| crystal | system | functional | remark | log10 of the uptake rate on Ru(0001) over that on hydroxylated Si3N4 at 150 °C | log10 of the uptake rate on Ru(0001) over that on hydroxylated Si3N4 at 250 °C | log10 of the uptake rate on Ru(0001) over that on hydroxylated Si3N4 at 350 °C |
|---|---|---|---|---|---|---|
| bare Ru(0001) versus β-Si3N4(0001) with 6.0 OH and 6.0 NH per nm² | initial uptake of bis(ethylcyclopentadienyl)ruthenium after the inhibitor acetylacetone (enol) (100 Pa; a full layer wherever it stays), precursor at 10 Pa | transition-state theory on rev-vdW-DF2//r2SCAN+rVV10 (no better than guessing on published processes) | this method missed its lab check on sticking probabilities; first steps on ideal surfaces, not a film's selectivity; the slab has a lower form; this approach missed its lab check on selectivity; uptake on Ru(0001) is rough | 16.7 | 12.2 | 9.2 |